Computed values

* a single Cu adatom on Cu(100) with Zr in a quarter of its top layer: PBEsol (remark: the same calculation in r2SCAN+rVV10 missed its lab check on metal adatoms; the adatom is metastable, as it's lower once it enters or rearranges the surface; the adatom is partly embedded, or the surface buckles under it; the added element's arrangement is assumed) energy change on adsorbing an isolated atom on the surface (negative if bound) -4.014 eV
* a single Mo adatom on W(110) under 1.5% of biaxial tension: PBEsol (remark: the same calculation in r2SCAN+rVV10 missed its lab check on metal adatoms) energy change on adsorbing an isolated atom on the surface (negative if bound) -6.393 eV
* lone Al adatom on a coherently strained 2 ML Al overlayer on Ru(0001): r2SCAN+rVV10 (remark: this method missed its lab check on metal adatoms; the adatom is metastable, as it's lower once it enters or rearranges the surface; the added element's arrangement is assumed) energy change on adsorbing an isolated atom on the surface (negative if bound) -2.717 eV
* single Mo adatom on the Mo_0.75Ir_0.25 surface alloy on Mo(110) (alloyed in the top layer only): r2SCAN+rVV10 (remark: this method missed its lab check on metal adatoms; the added element's arrangement is assumed) energy change on adsorbing an isolated atom on the surface (negative if bound) -5.091 eV